When indium interstitial migration in hexagonal palladium silicide in P-62m is calculated with r²SCAN, the q_Bader(In) at the transition state is 0.73 e, the local magnetic moment on In in the transition state is 0 μ_B, the V_rel (saddle point) is 31.5 Å^3, the shortest In–Pd separation in the transition-state geometry is 2.59 Å and the shortest In–Si separation in the transition-state geometry is 2.81 Å. We ran r²SCAN on r²SCAN+rVV10 geometries on an In atom (bonded to 3 C, and to O of the surface) of intact adsorbed InMe3 on OH/NH-terminated β-Si3N4(0001) with 6.0 OH nm⁻² and 6.0 NH nm⁻² (surface coverage 0.67 nm⁻²) (remark: the surface is metastable, as it has a lower form) and found that its Q_Bader of In (ground state) is 1.27 e, its Bader charge of In with the core hole (hole charge included) is 1.65 e and its adsorbate's uptake of Bader electrons in response to core ionisation (overstates the charge transfer) is 0.10. We ran r²SCAN on indium interstitial migration in hexagonal niobium diboride in P6/mmm and found that its Bader charge of In in the lowest-energy configuration is 0.02 e, its In magnetic moment in the lowest-energy configuration is 0 μ_B, its ΔV_rel (ground state) is 29.4 Å^3, its d_min(In-B) in the lowest-energy configuration is 2.09 Å and its d_min(In-Nb) in the lowest-energy configuration is 2.65 Å. When indium interstitial migration in orthorhombic titanium monosilicide in Pnma (b < c < a) is calculated with r²SCAN, the Bader charge of In in the lowest-energy configuration is -0.54 e, the In magnetic moment in the lowest-energy configuration is 0 μ_B, the ΔV_rel (ground state) is 28.4 Å^3, the d_min(In-Si) in the lowest-energy configuration is 2.46 Å and the d_min(In-Ti) in the lowest-energy configuration is 2.66 Å. When antisite indium on the phosphorus sublattice (InP) in indium phosphide (charge -2, atom: In with 4 In at 2.61 to 2.62 Å, part of the defect) is calculated with r²SCAN, the QTAIM atomic charge of In in the ground state is -0.15 e and the In Bader charge variation ΔQ with respect to the perfect lattice is -0.97 e. When an In atom occupying an Ta site in amorphous Ta40W35Si25 (mean across local environments, one per site) is calculated with r²SCAN (remark: a learned potential made the glass), the Q_B(In) is 0.13 e, the Bader atomic volume of In is 16.2 Å^3, the on-site magnetic moment of In is 0 μ_B and the NN distance around In is 2.65 Å. When In migration by the vacancy mechanism in TaSi2 in P6222 (on Si's site, paired with a vacancy of Si) is calculated with r²SCAN, the Bader charge of In in the lowest-energy configuration is 0.06 e, the In magnetic moment in the lowest-energy configuration is 0 μ_B, the ΔV_rel (ground state) is 7.9 Å^3, the d_min(In-Si) in the lowest-energy configuration is 2.59 Å and the d_min(In-Ta) in the lowest-energy configuration is 2.75 Å. When an In atom (bonded to 3 Cl, and to O of the surface) of intact adsorbed InCl3 on dimerized Si(100) (2×1) fully covered by OH/H pairs, one per dimer, with the OH groups in line along one side of the row (surface coverage 0.85 nm⁻²) is calculated with r²SCAN on r²SCAN+rVV10 geometries (remark: the surface is metastable, as it has a lower form), the Q_Bader of In (ground state) is 1.68 e.